magnesium metaborate (MgB2O4) [I-4]
functional: QSGW
lowest direct quasiparticle bandgap at the QSGW level: 11.90 eV

sodium orthoborate (Na3BO3) [P-62m]
functional: QSGW
lowest direct quasiparticle bandgap at the QSGW level: 9.03 eV

PdCl3 [C2/c]
functional: QSGW
lowest direct quasiparticle bandgap at the QSGW level: 1.64 eV